crystal  symmetry  functional  remark  result
orthorhombic KSnSeCl  Pmn2_1, orthorhombic  r2SCAN+rVV10  -  V/N 29.0 Å3/atom
monoclinic ThTe2Br2  C2/m, monoclinic  HSE  -  calculated electronic band gap 0.92 eV
trigonal CuAsCl  P-3m1, trigonal  r²SCAN  without LO-TO splitting  highest Γ-point phonon frequency 332 cm-1
rhombohedral RbBrF6  R-3, rhombohedral  r²SCAN  -  V/N 15.9 Å3/atom